Calculated properties

crystal & symmetry & method & calculated direct band gap [eV] \\
\hline
YAlPAs & R3m & r²SCAN+D3(BJ)-ATM & 1.808 \\